DFT results

crystal, symmetry, case, method, theoretical band gap [eV]
monoclinic La3Ni4Si2(010) surface, "C2/m, monoclinic", film 4.0 angstroms in thickness, HSE12, 0.00